Simulation summary

- t-phase HfO2 (P42/nmc) with 12.5% Sc (cation-site basis) and 3.12% compensating O vacancies (O-site basis), film constrained in plane to the (001) net of the polar phase, biaxially strained by 0%, own lowest-energy orientation, alloy modeled by one Hf28Sc4O62 SQS: r2SCAN+rVV10 (remark: the tetragonal cell is distorted, and is tetragonal only on average) average dynamical charge of Sc, Born (transverse) 3.91 e, average dynamical charge of Hf, Born (transverse) 5.18 e, average dynamical charge of O, Born (transverse) -2.59 e
- polar orthorhombic (Pca21) Hf0.5Zr0.5O2 with Sc on 9.38% of the cation sites and P on 9.38% of the cation sites, stress-free, one quasi-random Hf13Zr13Sc3P3O64 cell: r2SCAN+rVV10 average dynamical charge of Sc, Born (transverse) 3.98 e, average dynamical charge of Hf, Born (transverse) 5.17 e, average dynamical charge of Zr, Born (transverse) 5.27 e, average dynamical charge of P, Born (transverse) 4.35 e, average dynamical charge of O, Born (transverse) -2.51 e